Computed values

According to r²SCAN, the (132) surface of Ta5Re2Os8Al5 (I4/m) has a work function of 4.78 eV.

According to HSE, YCo₂GaO₅ (P6₃/mmc, no. 194) has a calculated band gap of 2.96 eV.

According to r2SCAN+rVV10, LaCo2As3 (Pbcm) (remark: the magnetic order is undecided) has a magnetic moment of 0.19 μB per atom.

At the r2SCAN+rVV10 level, Tl₂Cd₃Te₄ (P3̄m1, no. 164) shows a calculated band gap of 0.70 eV.

At the r2SCAN+U level, Mg2TiO3 (P-3m1) shows a gain of the lowest order found, collinear or not, over the try's own of 0.0 meV per magnetic atom, a gain of a non-collinear order with the crystal held of 0.0 meV per magnetic atom, a gain of a non-collinear order over the lowest collinear one of 0.0 meV per magnetic atom, a gain of a non-coplanar order over the lowest flat or collinear one of 0.0 meV per magnetic atom, a magnetisation with spins free to turn of 0.00 T and a net moment per magnetic atom with spins free to turn of 0.00 μB.

At the HSE06+D3 level, (C₂H₅ON)(As₄O₆) (P1̄, no. 2) shows a calculated band gap of 5.05 eV.

At the r2SCAN+rVV10 level, germanium carbide (P2₁/m, no. 11) shows a density of 4.31 g/cm³, a cohesive energy of 5.78 eV/atom and a states at Fermi level of 0.005 per eV per atom.

According to HSE, Na2IrSiO6 (P21/c) has a magnetic moment of 0.00 μB per atom.